Simulation summary

r²SCAN+rVV10 gives RuO₂ (100) on top of Cu (110) an interface separation energy of 1.89 J m⁻², a shortest distance across the interface of 1.92 angstrom and a Φ(RuO₂) − Φ(Cu) of 1.24 eV. r²SCAN+rVV10 gives Pt (001) deposited on KTaO₃ (110) (cubic perovskite structure) a film–substrate separation of 1.89 angstrom. r²SCAN+rVV10 with HSE06 band edges gives a TiS₂ contact to 1L BiOCl (remark: this method failed a lab check: a barrier's change between two contacts, against spectra) an E_c − E_F at the interface of 1.26 eV and an E_F − E_v at the interface of 2.28 eV. DFT (r2SCAN) predicts that AlCdNaS₄Zn (space group I-4) has an incompressibility of 57 GPa. DFT (r2SCAN) gives C₃Ge₂NTa₄Ti₂ (space group R-3m) a calculated density of 11.02 g/cm^3, a cohesive energy E_c of 7.21 eV per atom and a DOS at the Fermi level of 0.504 per eV per atom. r²SCAN+rVV10 predicts that Ibam Ba2ZnSb2(110) on P63/mmc MnTe(0001) has an interface separation energy of 0.356 J m⁻², a shortest distance across the interface of 3.52 angstrom and an interfacial dipole shift of -1.97 eV. r²SCAN+rVV10 with HSE06 band edges predicts that the BaF₂ (111)/KPrO₂ (0001) interface (remark: 4f levels left out) has a VBO (BaF₂ − KPrO₂) of -6.26 eV and a CBO (BaF₂ − KPrO₂) of -2.44 eV. r²SCAN+rVV10 with HSE06 band edges gives Fm-3m MgO(100) on Pa-3 MgSe2(100) a VBO (MgO − MgSe₂) of -0.445 eV and a CBO (MgO − MgSe₂) of 3.58 eV. DFT (r2SCAN) predicts that GaIr₅Ti₂ (space group P4/mmm) has a shear elastic modulus of 137 GPa and an elastic modulus (E) of 353 GPa. r²SCAN+rVV10 with HSE06 band edges predicts that the ZnTe (110)/AlInP₂ (001) [zincblende (100)] interface has a VBO (ZnTe − AlInP₂) of 0.264 eV and a CBO (ZnTe − AlInP₂) of 0.111 eV. r²SCAN+rVV10 with HSE06 band edges predicts that the Li₂S (110)/Cu₂GeSe₃ (010) interface has a VBO (Li₂S − Cu₂GeSe₃) of -2.42 eV and a CBO (Li₂S − Cu₂GeSe₃) of 1.42 eV. r²SCAN+rVV10 with HSE06 band edges gives Ga (001)/SnSe₂ (0001) (remark: this method failed a lab check: a barrier's change between two metals on one substrate) an E_c − E_F at the interface of 0.165 eV and an E_F − E_v at the interface of 1.10 eV.